1. Cl substituting for Si at the metastable form of the coincidence interface of C54 TiSi2(001) with N-terminated wurtzite AlN(000-1), most stable site, one solute atom per 0.79 nm², matched at 4:9 surface cells, rotated by 0.1°, AlN strained by 2.5% and 1.9%, with a the shortest axis and c the longest: DFT-r2SCAN (remark: an idealized interface, with no sites tried inside the AlN; the clean interface may be only metastable) shortest Cl-Ti distance from the solute 2.32 Å, shortest Cl-Al distance from the solute 2.67 Å, shortest Cl-N distance from the solute 2.73 Å, shortest Cl-Si distance from the solute 3.02 Å, atoms-in-molecules (AIM) charge of the Cl solute atom -0.76 e, site volume of the Cl solute from Voronoi tessellation 19.8 Å^3